First-principles data

Ni2CuAl4 (010) (Amm2), 5.5 Å thick film by PET-OMat-S (machine-learned potential) (remark: doubtful: the cells may differ in a second way, such as a distortion that only some of them made, so their differences needn't come from the stated change) => surface energy per unit area 1.62 J m⁻²
Co4NiCu2 (R3m), (11-20) surface, 3.7 Å film by EAM (force field) => surface energy per unit area 2.12 J m⁻²